DFT results

Within r²SCAN on r²SCAN+rVV10 geometries, a surface O atom (bonded to 2 Hf, and to Cl of the adsorbate; 0.1 Å above the adsorbate-free surface's top heavy atom) beside reacted Cl2 (split into Cl (on Hf) and Cl (on O)) on bare monoclinic HfO2(001) (coverage 0.95 per nm²) (remark: the surface is metastable, as it has a lower form; other products may be lower; less sure, as electrons probably drifted into a level that the hole pulls down) is found to have a final-state partial charge on O from Bader analysis, including the charge of the core hole of -0.56 e.

Within r²SCAN on r²SCAN+rVV10 geometries, a surface O atom (bonded to H and Si, and to Fe of the adsorbate; level with the adsorbate-free surface's top heavy atom) beside the adsorbed product of the step O-Fe(C5H5)* + H2O → O-Fe(OH)* + CpH (earlier: FeCp2 binds at O-H and loses Cp as CpH) on α-cristobalite SiO2(101) with 4.9 single silanols per nm² (coverage 0.61 per nm²) (remark: the product may have lower forms) is found to have a Bader effective charge of oxygen in the ground state of -1.48 e.